First-principles data

Within r2SCAN+rVV10, Zr(NMe2)4 adsorbed on fluorinated anatase TiO2(101), with 5.2 terminal F and 5.2 bridging F per nm² (intact molecule, surface coverage 0.86 nm^-2) (remark: the gap nearly closes, so it's sensitive to the cell and method; at best metastable, as a reacted form is lower in r2SCAN+rVV10) is found to have a minimum Zr-F distance between adsorbate Zr and surface F of 2.20 angstrom and a largest Δd(Zr-N) on adsorption of 0.120 angstrom.